Formula; Theory; Remark; Energy of the substitutional Ni above the most stable state of Ni there [eV]; Energy of the pair of substitutional Ni and a vacancy on Al sites above the most stable state of Ni there [eV]; Energy of the Ni interstitial or interstitialcy above the most stable state of Ni there [eV]
Ni diffusion in the fcc Al matrix, away from grain boundaries; RPBE; the same calculation in r2SCAN missed its lab check; 0.00; 0.63; 0.89